First-principles data

## huanzalaite (magnesium tungstate), In atom occupying a W lattice site (In_{W}), 1 out of 4
HSE06 results
calculated largest energy gap near the Fermi level: 2.166 eV
calculated HOMO-LUMO gap: 0.518 eV
net magnetic moment of the simulation cell (spin only): 3 μB
max. atomic spin moment ms: 0.829 μB
experiment: undoped MgWO4 (wolframite, P2/c): band gap 4.06 eV (direct, optical absorption)

## YCuS2 in Pnma, No. 62, (100) surface plane, 13.3 Å thick
HSE06 results
EA: 3.3 eV

## Au3SnBiSb in Cmcm
TM results
calculated energy band gap: 0.0 eV

## Tl2Au4S3 in Pmmn, Ni substituting for Au (site 2 of 2), 1 in 16
r2SCAN+rVV10 results
net magnetic moment of the simulation cell (spin only): 1 μB
max. atomic spin moment ms: 0.773 μB

## MnCu3Te4 in P-43m, No. 215
PBEsol results
average DOS within approximately ±0.4 eV of the Fermi level: 0.580 states/eV per atom
spin polarization near the Fermi level: 24.32 %
max. atomic spin moment ms: 2.982 μB

## Sr2Ir4ZnSn3 in P-4m2, No. 115, neutral antisite Ir on the Sn sublattice (Ir_{Sn}) (4-fold site), 30 atoms/cell
PBEsol results
average DOS within approximately ±0.4 eV of the Fermi level: 0.497 states/eV per atom

## NbRh8 in I4/mmm, No. 139, (001) surface plane, 7.6 Å thick
PBEsol results
average DOS within approximately ±0.2 eV of the Fermi level: 1.550 states/eV per atom

## SrAuSi in P63/mmc
HSE06 results
remark: doubtful
average DOS within approximately ±0.4 eV of the Fermi level: 0.487 states/eV per atom

## WTe2 (tungsten ditelluride), Bi atom occupying a Te lattice site (Bi_{Te}) in a sheet, 1 out of 24
revTPSS results
work function φ: 4.8 eV

## EuCu2Si2 in I4/mmm, No. 139
PBEsol results
net magnetization: 1.3 μ_B/atom

## Ba3Au2Ge4, (001) film, about 9 Å thick (on the ordered crystal's own axes), with La for the outermost Ba
TM results
work function φ: 3.9 eV

## SrHfP2O8 in C2/m
r2SCAN+D3(BJ) results
calculated largest energy gap near the Fermi level: 5.416 eV
calculated HOMO-LUMO gap: 5.416 eV

## Zr2BN in Cmcm, No. 63, (001) surface plane, 8.0 Å thick
BEEF-vdW results
work function φ: 3.5 eV

## Ti3W4 in Fmm2, (100) surface, 7.9 Å film
r2SCAN+rVV10 results
work function φ: 3.9 eV

## NbRhCo2 in P4/mmm, No. 123, Fe atom occupying a Rh lattice site (Fe_{Rh}), 1 out of 8
r2SCAN+rVV10 results
remark: doubtful: the cells may differ in a second way, such as a distortion that only some of them made, so their differences needn't come from the stated change
average DOS within approximately ±0.4 eV of the Fermi level: 0.677 states/eV per atom

## AgRh3Ni5 in Fmm2, No. 42
r2SCAN+rVV10 results
net magnetization: 0.8 μ_B/atom

## IrIn2O6 in Pnnm, No. 58
HISS+SOC results
calculated energy band gap: 0.0 eV

## Sr4Ca3Au2 in C2/m, No. 12
r2SCAN results
unit cell dimension a: 18.58 Å
b-axis length: 4.188 Å
c: 10.17 Å

## KBiS2 (potassium bismuth sulfide) in P-3m1, No. 164, (11-20) surface plane, 8.1 Å thick
PBEsol results
E_surf: 0.4 J/m^2

## Mg2Zn4Se4TeS in Cm, No. 8
PBE0 results
calculated energy band gap: 3.2 eV

## Cs2AgCl in Cmcm, No. 63, (001) surface plane, 14.6 Å thick
HSE06 results
remark: doubtful: the gap is so narrow that the bands may be crossed or inverted
calculated Eg (direct): 0.143 eV

## Mg3Ru3Ga2B in P31m, No. 157, Mn atom occupying a Mg lattice site (Mn_{Mg}), 1 out of 9
r2SCAN results
substitution energy E_sub: -0.3 eV

## PbSnS2 in P-1, No. 2, Sb atom occupying a Sn lattice site (Sb_{Sn}), 1 out of 8
mBEEF results
remark: doubtful: the cells may differ in a second way, such as a distortion that only some of them made, so their differences needn't come from the stated change
calculated largest energy gap near the Fermi level: 0.568 eV
experiment: undoped PbSnS2 (Pnma): optical gap 1.05 eV

## WMo3 in Pm-3n, No. 223, neutral H interstitial (H_{i}), W-rich environment, 32 atoms per supercell
r2SCAN+SOC results
remark: doubtful: it includes the strain energy of another functional's geometry
formation energy: 0.3 eV